Simulation summary

BaInTaO5, (110) film, slab thickness of about 11 Å, indexed in the ordered cell, Ba atoms nearest the surface replaced with Pb; r²SCAN; ionization potential 6.64 eV
(0 0 1)-oriented UPO4Cl surface [Cmcm], film 7.0 angstroms in thickness; PBEsol+SOC (remark: doubtful: differences from other cells or methods may come from unequal k-meshes, smearings or other settings); magnetic moment 0.23 μ_B/atom
YScAgIn [F-43m], neutral Va(Ag), supercell of 32 atoms; r²SCAN; mean radial displacement of the defect's first coordination shell (positive outward) -0.018 Å; maximum host-atom displacement Δr_max 0.060 Å
IrF3 [R-3c]; HSEsol; calculated lowest direct band-gap energy E_dir 3.233 eV
InSbS4 [P2/m], sheet, 1-layer slab; r²SCAN-L (remark: doubtful: it includes the strain energy of another functional's geometry); formation energy -0.37 eV atom⁻¹
BaMgZn2Al2 [P-3m1], neutral Va(Al), supercell of 24 atoms; r²SCAN+D3(BJ)+SOC; DOS within ~0.4 eV of EF 0.435 states/eV per atom
Fe13Ga3 [Amm2]; r²SCAN; lattice parameter a 8.187 Å; cell length b 5.709 Å; unit cell dimension c 8.305 Å
Zr3Ti3GaSb2 [P-62m]; MACE-MPA-0 (machine-learned potential); single-crystal elastic constant C44 87.02 GPa; Poisson's ratio νH in the Hill approximation 0.277; longitudinal wave speed cL in a polycrystal 5.434 km s⁻¹; shear sound speed (polycrystalline) 3.016 km s⁻¹; elastic Debye temperature θD 368.8 K